Simulation summary

## Sr2Pt7AlP3 [I-4m2, #119]
r²SCAN results
ρλ along the worst axis: 255 ×10⁻¹⁶ Ω m²

## Au8Al2Ge [C2/m]
r²SCAN results
remark: metallic, and in good metals electrons carry most of the heat
K/G: 7.12
longitudinal sound velocity: 3.07 km/s
speed of sound (transverse waves): 1.06 km/s
Debye velocity: 1.20 km/s
characteristic Debye temperature Θ: 138 K
minimum lattice thermal conductivity: 0.43 W/m·K

## BaSn4 [Cmcm, #63]
r²SCAN results
width of the hyperbolic region: 0.00 eV
mean imaginary part of the interband dielectric function from 800 to 2500 nm: 57

## Na2MnI5 [Cm, #8]
r2SCAN+U+rVV10 results
Mn-projected spin moment magnitude from a calculation with spin-orbit coupling: 4.31 μB
total spin magnetic moment with spin-orbit coupling: 4.08 μB per formula unit